Simulation summary

ScBiAl<sub>2</sub>O<sub>6</sub> [R3, #146]
functional: DFT-PBEsol
mean electron effective mass: 0.59 m_e

Bi<sub>2</sub>Te<sub>3</sub> [R-3m, #166]
functional: revPBE+D3(BJ)
mean electron effective mass: 0.10 m_e
experiment: electron mass = 0.58 m_e (tetradymite, density-of-states)

Sr<sub>4</sub>ZrTi<sub>3</sub>O<sub>12</sub> [Im-3m, #229]
functional: DFT-PBE
mean electron effective mass: 0.61 m_e

Sc4AlInN6 [C2/m]
functional: BLYP
mean electron effective mass: 0.52 m_e

Sn2GeSi2CN8 [Pm]
functional: DFT (LDA)
mean electron effective mass: 0.45 m_e

NiSnBr6 [R3]
functional: DFT-PBEsol
mean electron effective mass: 2.39 m_e

In<sub>2</sub>Ga<sub>2</sub>AlP<sub>5</sub> [Cm, #8]
functional: DFT (r2SCAN)
remark: doubtful
mean electron effective mass: 0.13 m_e

ordered Mo<sub>0.75</sub>W<sub>0.25</sub>O<sub>3</sub> [P1, #1]
functional: DFT-PBEsol
mean electron effective mass: 0.84 m_e

ordered W<sub>0.5</sub>Mo<sub>0.5</sub>Se<sub>2</sub> [C2/m, #12], 2D sheet, 2 layers
functional: r2SCAN+rVV10
remark: doubtful
mean electron effective mass: 0.53 m_e

Mg<sub>2</sub>AsI [R3m, #160]
functional: DFT-PBEsol
mean electron effective mass: 0.15 m_e

ordered Hf<sub>0.5</sub>Zr<sub>0.5</sub>S<sub>2</sub> [C2/m, #12], 2D sheet, 1 layer
functional: GLLB-SC
remark: doubtful
mean electron effective mass: 0.54 m_e

In<sub>6</sub>Al<sub>4</sub>As<sub>8</sub>SbP [P1, #1]
functional: DFT-PBEsol
mean electron effective mass: 0.04 m_e

Pb2LaPO6 [Fm-3m]
functional: RPBE
mean electron effective mass: 0.33 m_e

Na2H6SeSO10 [P1]
functional: DFT (LDA)
mean electron effective mass: 0.79 m_e

ordered Sn<sub>1.5</sub>Ge<sub>1.5</sub>N<sub>4</sub> [P-6, #174]
functional: DFT-PBEsol
mean electron effective mass: 0.16 m_e

Pb2LaNbS3O3 [Pmm2]
functional: DFT-PBE
remark: doubtful
mean electron effective mass: 0.66 m_e

Bi<sub>4</sub>Se<sub>3</sub>SI<sub>4</sub> [Pm, #6]
functional: GLLB-SC
mean electron effective mass: 0.39 m_e

Na<sub>3</sub>Y<sub>2</sub>InS<sub>6</sub> [C2/m, #12]
functional: DFT-PBEsol
mean electron effective mass: 0.55 m_e

Hg<sub>3</sub>Bi<sub>2</sub>S<sub>2</sub>Cl<sub>8</sub> [C2/m, #12]
functional: rVV10
mean electron effective mass: 1.50 m_e

Al<sub>3</sub>In<sub>5</sub>Ga<sub>2</sub>As<sub>10</sub> [Pm, #6]
functional: DFT (r2SCAN)
mean electron effective mass: 0.06 m_e

SnSiO4 [P321]
functional: DFT-PBEsol
mean electron effective mass: 0.49 m_e

ordered SnS<sub>1.5</sub>Se<sub>0.5</sub> [Cm, #8], 2D sheet, 2 layers
functional: PBEsol+D3(BJ)
remark: doubtful
mean electron effective mass: 0.37 m_e

Cs<sub>2</sub>RbSn<sub>3</sub>Br<sub>9</sub> [P-3m1, #164]
functional: revPBE
mean electron effective mass: 0.14 m_e

Cu2InGaO4 [P-3m1]
functional: PBE+U
mean electron effective mass: 0.37 m_e